Calculated properties

Q: What does LAK on r2SCAN geometries give for an O atom (of a hydroxyl; neighbours Zn at 1.90 Å (which has 4 O), Zn at 2.05 Å (4 O); H at 1.007 Å; 1.01 Å from the defect) at interstitial H (charge -1; as a hydroxyl; nearest metals Zn at 2.3 Å, Zn at 2.4 Å, Zn at 2.5 Å, In at 2.8 Å and Zn at 3.0 Å) in a-InZnO (In:Zn = 1:2) (remark: such values missed their lab check; a learned potential made the glass; metals trap two of the electrons, and in HSE06 such forms are almost never as stable as charge +1; the sign means little, as η is near 1)?
A: The quadrupole coupling C_Q of ¹⁷O is -3.69 MHz and the field-gradient asymmetry η is 0.96.

Task: estimate the scalar-relativistic ωB97M-V result for a pair of neutral Ni and Se atoms in vacuum (lowest-lying state found, measured from the free-atom dissociation limit) (remark: not checked against measurements).
Answer: interaction energy (1.2 Å apart) 35.32 eV, interaction energy (1.3 Å apart) 20.70 eV, interaction energy (1.4 Å apart) 11.48 eV, interaction energy (1.5 Å apart) 5.629 eV, interaction energy (1.6 Å apart) 1.942 eV and interaction energy (1.8 Å apart) -1.641 eV

Q: What does PBE0-D3(BJ)//ωB97X-D3(BJ) give for the gas-phase reaction HfCl4 + Si(NH2)4 → Hf(NH2)Cl3 + SiCl(NH2)3 (second reactant: a molecular model of an amino group; surface modeled: silicon nitride) (remark: not checked against measurements; the pair has a much lower bound form, so the molecule may stay on the site instead)?
A: The reaction enthalpy at 298 K is 33.3 kJ/mol.

Task: estimate the r2SCAN+rVV10 on rescaled rev-vdW-DF2 geometries result for the As_Si defect 2.6 Å beneath the Si/Ti-terminated (0001) surface of Ti5Si3 (remark: the same calculation in rev-vdW-DF2 missed its lab check on pure metals; the slab may have a lower magnetic state).
Answer: substitution energy (As taken from gaseous AsH3 minus 3/2 H2, Si returned to solid Si) -1.15 eV and segregation energy (from the like site 5.1 Å deep, negative if this site is favored) 0.03 eV

Q: What does DFT-PBEsol give for safflorite (CoAs2) in Pnnm (r2SCAN-relaxed structure, c < a < b)?
A: The product ρλ of resistivity and mean free path (constant mean free path, along a) is 44.0 ×10⁻¹⁶ Ω m², the product ρλ of resistivity and mean free path (constant mean free path, along b) is 40.4 ×10⁻¹⁶ Ω m², the product ρλ of resistivity and mean free path (constant mean free path, along c) is 11.6 ×10⁻¹⁶ Ω m² and the product ρλ of resistivity and mean free path (constant mean free path, from the conductivity's mean over directions) is 22.5 ×10⁻¹⁶ Ω m².

Q: What does DFT-HSE06 give for LuPt in Pnma (r2SCAN structure, axes b < c < a)?
A: The mean Fermi velocity is 6.38 ×10⁵ m/s.

Q: What does transition-state theory on rev-vdW-DF2//r2SCAN+rVV10 (no better than guessing on published processes) give for the initial uptake of (1,3-cyclohexadiene)(p-cymene)ruthenium after the inhibitor acetylacetone (enol) (100 Pa; a full layer wherever it stays) on bare Ru(0001) vs. methylated a-SiO2 as a SiOCH model (2.8 nm⁻² Si-CH3, 1.4 nm⁻² OH) (p_precursor = 10 Pa) (remark: this method missed its lab check on sticking probabilities; first steps on ideal surfaces, not a film's selectivity; one patch of a glass that a learned potential made; the limits are for a further step that takes 1 s or no time; the slab may have a lower form; this approach missed its lab check on selectivity; uptake on Ru(0001) is rough; uptake on SiOCH may be too low)?
A: The lower limit of log10 of the uptake rate on Ru(0001) over that on SiOCH (150 °C) is -8.6, the lower limit of log10 of the uptake rate on Ru(0001) over that on SiOCH (250 °C) is -6.9, the lower limit of log10 of the uptake rate on Ru(0001) over that on SiOCH (350 °C) is -5.7, the upper limit of log10 of the uptake rate on Ru(0001) over that on SiOCH (150 °C) is -2.3, the upper limit of log10 of the uptake rate on Ru(0001) over that on SiOCH (250 °C) is 0.7 and the upper limit of log10 of the uptake rate on Ru(0001) over that on SiOCH (350 °C) is 2.8.

Task: estimate the HISS result for interstitial-type H defect near the boundary of non-crystalline HfO2 on non-crystalline In3GaZn2O8 (0.8 Å from interface 2 in a-In3GaZn2O8, bonded to 1 O for q = +1 and to 1 In for q = -1, E_F at the VBM of a-In3GaZn2O8, relative to H2 molecules) (remark: one site in one model; not checked against measurements).
Answer: formation energy (charge +1) -3.49 eV and formation energy (charge -1) 4.73 eV

Task: estimate the optB88-vdW//r2SCAN+rVV10 result for the reaction [C4H9S]* + Ru(EtCp)(dmpd) → dmpd* + [C4H9S]Ru(EtCp) (Ru(EtCp)(dmpd) = (2,4-dimethylpentadienyl)(ethylcyclopentadienyl)ruthenium) at a full inhibitor layer of butanethiol (bound by BuSH → C4H9S* + ½ H2; 5.6 per nm²), less one molecule per cell, on clean (100) surface of TiN (A = 1.78 nm² per cell) (remark: not checked against measurements; from a constrained structure, not a true saddle; its electronic state is in doubt; the reference layer relaxed to a lower form).
Answer: activation barrier (from the adsorbed state) 5.86 eV

Task: estimate the RPBE ΔSCF on r2SCAN+rVV10 geometries result for an N atom (in C8H24N4Ta; bonded to 2 C and Ta; N-C 1.44 to 1.46 Å, N-Ta 2.05 Å) of reacted Ta(NMe2)5 (split into C8H24N4Ta (on Ru) and C2H6N (on Ru)) on clean Ru(0001) surface (adsorbed at an areal density of 0.99/nm²) (remark: not checked against measurements; other products may be lower).
Answer: core-level N 1s binding-energy shift (relative to N bonded to 2 C and Ta in gaseous Ta(NMe2)5, the mean over its unlike such atoms, after adding the adsorbate-free surface's work function) 0.07 eV

Task: estimate the DFT-PBEsol result for the open [11-2] step on the (111) surface of NiSi2 (fluorite structure, unreconstructed, terrace ending in a whole Si-Ni-Si layer, one layer high, from the vicinal (132) surface with terraces 7.6 Å wide, third lowest-energy edge termination in PBEsol at midway chemical potentials, whose least coordinated atom is Ni with 4 neighbours, with 1 fewer Si atom per period than the crystal and its terraces would have, mean over the Si atoms with 9 neighbours within 2.80 Å).
Answer: outward displacement from the bulk site (normal to the vicinal surface) 0.04 Å and mean change in its bond lengths from the bulk -0.1 %

Task: estimate the LDA + Landauer transport result for Mn impurity at the bcc Mo Σ9 (114)[1-10] symmetric tilt GB (sitting substitutionally on Mo positions, solute excess counted as 2.37 solute atoms per nm²) (remark: the same calculation in r2SCAN missed its lab check on pure metals' clean boundaries; what a magnetic solute adds depends strongly on the functional; the functionals differ on the solute's moment; may not be converged; its magnetic state is unsure).
Answer: specific resistance of one spin channel alone (spin up) 1.63 fΩ m² and specific resistance of one spin channel alone (spin down) 1.63 fΩ m²

Q: What does ωB97M-V//ωB97X-D3(BJ) give for ion-pair production in the gas phase (e + SnCl4(OH2) → H2O⁺ + SnCl4⁻ + e) (remark: not checked against measurements)?
A: The thermochemical threshold energy at 0 K is 10.33 eV.

Task: estimate the optB88-vdW//rev-vdW-DF2 result for *C2H6 → *C2H5 + *H on CoSi2(111) (Si-terminated) (remark: not checked against measurements).
Answer: reaction energy (each species adsorbed separately) -0.07 eV

Q: What does ωB97X-D3(BJ) give for vapor-phase N2H4 addition to VOCl3 producing V(NH2NH)(OH)Cl3?
A: The reaction entropy at 298 K and 1 bar is -169.7 J/(mol K) and the zero-point contribution to the reaction enthalpy is 3.6 kJ/mol.

Task: estimate the RPBE at r2SCAN's lattice result for a complex of a H interstitial and a Zr substitutional on Al in alpha-Al2O3 (charge state -1, C3 symmetry).
Answer: bond length H-Al (at the defect) 1.690 Å